Calculated properties

crystal, symmetry, theory, "birefringence Δn (λ = 248 nm, HSE06 bands)", refractive index n at 248 nm from the HSE06 band structure
RbZnScTe3, Cmcm, HSE06, 0.496, 2.48
Cu2ZnSiS4, Pmn21, HSE06, 0.194, 3.24
Cu1 S4 Tl1 Y2, "Cmcm, #63", HSE06, 0.430, 2.91